Computed values

Formula	Case	Theory	Remark	Workfunction [eV]
SbGaSe2Te	I substituting for Se (2-fold site) in a sheet, 1 in 8	GGA-PBEsol	doubtful	5.00
Sc₃BC₃	(110) thin film, around 12 Å in thickness, indices relative to the ordered structure's axes, outermost Sc exchanged for Zr	r²SCAN	-	3.45